Calculated properties

According to BEEF-vdW, on RPBE's structures, the (0001) surface of Fe$_2$Si [P$\bar{3}$m1] (slab: large) has a BEEF-vdW hydrogen adsorption energy E$_{ads}$ of 0.09 eV, a BEEF-vdW chlorine adsorption energy E$_{ads}$ of -1.32 eV and a BEEF-vdW adsorption energy difference (H minus Cl) of 1.41 eV.

At the BEEF-vdW, on RPBE's structures level, the (001) surface of GaV$_2$O$_4$ [I4$_1$/amd] shows a BEEF-vdW hydrogen adsorption energy E$_{ads}$ of 0.10 eV.

According to BEEF-vdW, on RPBE's structures, the (211) surface of Mg$_2$Cu [I4/mcm] (slab: large) has a BEEF-vdW hydrogen adsorption energy E$_{ads}$ of -0.10 eV.

At the BEEF-vdW, on RPBE's structures level, the (001) surface of Ti2CN [P4/nmm] (slab: large) shows a BEEF-vdW hydrogen adsorption energy E$_{ads}$ of 0.64 eV.